{"formula": "intermetallic Mo₄Cu₃Pt", "sg": "Fmm2, #42", "xc": "LAK", "D(E) averaged from about 0.2 eV below to about 0.2 eV above EF [states/eV per atom]": 0.607}
{"formula": "Ti₄CP₂N", "sg": "P3̄m1, #164", "xc": "HSE06", "D(E) averaged from about 0.2 eV below to about 0.2 eV above EF [states/eV per atom]": 0.341}
{"formula": "ordered MoGe₀.₂₅Sn₀.₇₅", "sg": "P4̄3m, #215", "xc": "HSE06", "D(E) averaged from about 0.2 eV below to about 0.2 eV above EF [states/eV per atom]": 0.187, "spin polarization ratio near the Fermi energy [%]": 2.16, "maximum local spin moment [Bohr magnetons]": 1.977}
{"formula": "NiCu3In2", "sg": "P-3m1", "case": "+2.4% biaxial strain in the (10-10) plane, other dimensions held", "xc": "r2SCAN", "D(E) averaged from about 0.2 eV below to about 0.2 eV above EF [states/eV per atom]": 0.302, "strain energy [meV per atom]": 13.56, "half-trace of the in-plane stress tensor (compression negative) [GPa]": 5.981}
{"formula": "Ge₂SSe₂Te", "sg": "P3m1, #156", "xc": "SCAN+rVV10", "D(E) averaged from about 0.2 eV below to about 0.2 eV above EF [states/eV per atom]": 0.434}
{"formula": "ScTe (scandium monotelluride)", "sg": "P6̄m2, #187", "xc": "optB88-vdW", "D(E) averaged from about 0.2 eV below to about 0.2 eV above EF [states/eV per atom]": 1.477, "average electron speed at the Fermi level [10⁵ m/s]": 2.297}
{"formula": "alpha-ThSi2-type lanthanum digermanide", "case": "under uniaxial strain of +1.5% in the [001] direction", "xc": "r2SCAN", "remark": "doubtful", "D(E) averaged from about 0.2 eV below to about 0.2 eV above EF [states/eV per atom]": 0.359}
{"formula": "intermetallic YIrAl₂", "sg": "Cmcm, #63", "xc": "r2SCAN", "D(E) averaged from about 0.2 eV below to about 0.2 eV above EF [states/eV per atom]": 0.580}